When the band of the antisymmetric Mo-O stretch of O bonded to three Mo (the higher in wavenumber of 2 such; one mode per cell) at the reacting site after the step OH* → O* + H* (earlier: OH is adsorbed alone) on Mo(110) with no preadsorbed species (A_cell = 1.1 nm²) is calculated with DFT-PBEsol (remark: not checked against measurements; the product may have lower forms), the infrared intensity (per cell, field normal to the surface) is 0.0 km/mol.
We ran optB88-vdW//rev-vdW-DF2 on SiH2CH3 adsorbed on Si-terminated NiSi2(111) precovered with 5.2 CH3 per nm² (1.15 nm² cell) (remark: the same calculation in rev-vdW-DF2 missed its lab check on clean surfaces) and found that its formation energy (against CH4(g), SiH4(g) and H2(g)) is -0.27 eV and its change in adsorption energy from the clean surface (positive if weaker) is 0.25 eV.